compound  case  method  remark  screening length λ_eff [Å]
orthorhombic (Pca2_1) Hf0.5Zr0.5O2(001) ferroelectric capacitor with Ti-terminated TiN(111) electrodes at zero bias  8 cation planes thick, ordered alloy, rock-salt TiN strained to fit the film, abrupt single-domain model, polarization counted from cubic fluorite, with 1/2 N added for each outermost cation at its top interface, at the top electrode  r2SCAN+rVV10  this method missed its lab check; a band edge is near the Fermi level in r2SCAN+rVV10, so carriers may spill into the film; includes any change in the interface's bonding  0.091